Computed values

| crystal | space group | method | frequency of the lowest Γ-point optical mode (negative values denote imaginary frequencies) [cm^-1] |
|---|---|---|---|
| Hf3ZrO8 | P1 | SevenNet-l3i5 (machine-learned potential) | 107.0 |
| orthorhombic Ta5MoN6 | Pmm2 | PET-OMAD-S (machine-learned potential) | 117.2 |